compound	symmetry	functional	density of states within about 0.2 eV of the Fermi energy [states/eV per atom]
orthorhombic Ba2CdGeO5	Pmm2, #25	PBE	0.157